Calculations on amorphous ZrO2 covered by Ta3Ba with r²SCAN (remark: a learned potential made the glass) yield a separated-electrode WF of 2.42 eV and an unrelaxed W_ad of 2.07 J/m2.

Calculations on Tm2O2S(0001) deposited on Si(111) with r²SCAN+rVV10 yield a shortest interatomic distance across the interface of 1.73 angstrom.

Calculations on P63/mcm Sc5Si3(0001) on Fm-3m NiSi2(111) with r²SCAN+rVV10 yield a W_sep of 2.70 J/m2, a shortest interatomic distance across the interface of 2.53 angstrom and a work function of Sc5Si3 minus that of NiSi2 of -2.09 eV.

With HSE06 with spin–orbit coupling, we obtain for In0.1875Ga0.8125P/GaAs0.1875P0.5Sb0.3125 on GaAs(001) a CBM of GaAs0.1875P0.5Sb0.3125 relative to In0.1875Ga0.8125P of 0.160 eV, a VBM of In0.1875Ga0.8125P relative to GaAs0.1875P0.5Sb0.3125 of -0.528 eV, a calculated band gap of In0.1875Ga0.8125P of 1.85 eV and a calculated band gap of GaAs0.1875P0.5Sb0.3125 of 1.48 eV.

Calculations on P21/m HfSe3(10-1) on Fm-3m Rb2SnCl6(110) with r²SCAN+rVV10 with HSE06 band edges yield a VBM of HfSe3 relative to Rb2SnCl6 of 3.38 eV and a CBM of HfSe3 relative to Rb2SnCl6 of 0.432 eV.

Calculations on Ir(111) on top of LiCl(001) (rock salt structure) with r²SCAN+rVV10 yield a separation between the metal and substrate slabs of 2.66 angstrom.

Calculations on β-Al1.5Ga0.5O3/β-AlGaO3 on β-Al1.5Ga0.5O3(001) with a dielectric-dependent hybrid with spin–orbit coupling yield a CBM of β-AlGaO3 relative to β-Al1.5Ga0.5O3 of -0.403 eV, a calculated band gap of β-Al1.5Ga0.5O3 of 7.04 eV and a calculated band gap of β-AlGaO3 of 6.47 eV.

With r²SCAN+rVV10, we obtain for Cu(100) deposited on Fe3Si(100) a W_sep of 3.22 J/m2, a shortest interatomic distance across the interface of 2.38 angstrom and a work function of Cu minus that of Fe3Si of 0.327 eV.

With r²SCAN+rVV10, we obtain for CuNbO3(110) deposited on GaSb(110) a W_sep of 0.700 J/m2, a shortest interatomic distance across the interface of 1.93 angstrom and a potential step due to the interface dipole of 0.616 eV.

With r²SCAN+rVV10, we obtain for Li2Te(110) deposited on cubic ZnS(110) a W_sep of 0.389 J/m2, a shortest interatomic distance across the interface of 2.49 angstrom and a potential step due to the interface dipole of -0.675 eV.

Calculations on Pm-3m RbCaF3(100) on P42/mnm SnO2(100) with r²SCAN+rVV10 with HSE06 band edges yield a VBM of RbCaF3 relative to SnO2 of -1.64 eV and a CBM of RbCaF3 relative to SnO2 of 4.23 eV.

With r²SCAN+rVV10, we obtain for Ni2Si(001) deposited on WN(0001) a W_sep of 5.53 J/m2, a shortest interatomic distance across the interface of 2.43 angstrom and a work function of Ni2Si minus that of WN of -0.658 eV.

Calculations on P212121 ZnO2H2(010) on P63/mmc MoSe2(0001) with r²SCAN+rVV10 yield a W_sep of 0.329 J/m2, a shortest interatomic distance across the interface of 2.75 angstrom and a potential step due to the interface dipole of 0.455 eV.

With r²SCAN+rVV10, we obtain for Ti2AlN(0001) deposited on hexagonal CdSe(0001)B, lattice match 2 (remark: this method failed a lab check: work of separation) a W_sep of 3.28 J/m2.

Calculations on a Pb2ZrTiO6(110) [perovskite (100)]/ZnGa2Te4(100) stack with r²SCAN+rVV10 with HSE06 band edges yield a VBM of Pb2ZrTiO6 relative to ZnGa2Te4 of -0.130 eV.

With HSE06 with spin–orbit coupling, we obtain for Zn0.6875Mg0.3125S0.5625Te0.4375/CdxMg1−xSe (x = 0.4375), strained to InP (110) a CBM of Cd0.4375Mg0.5625Se relative to Zn0.6875Mg0.3125S0.5625Te0.4375 of -0.252 eV, a VBM of Zn0.6875Mg0.3125S0.5625Te0.4375 relative to Cd0.4375Mg0.5625Se of 0.634 eV, a calculated band gap of Zn0.6875Mg0.3125S0.5625Te0.4375 of 2.08 eV and a calculated band gap of Cd0.4375Mg0.5625Se of 2.46 eV.